DFT results

r2SCAN meta-GGA gives substitutional Nb on the Ta site (next to 8 Co and 4 Ru) in Ta2Ru3Co3 [P-4m2] (1 in 8) a cell parameter a of 3.762 Å, a lattice parameter c of 7.445 Å, a mean dopant-site bond length (CN = 12) of 2.629 Å and a volumetric strain based on volume per atom of 0.012 %. r2SCAN meta-GGA predicts that the (001) surface plane of MnIr2Ni6 [P-1] (16.2 Å film) (remark: not the ground state) has a magnetization M of 0.99 Bohr magnetons per atom.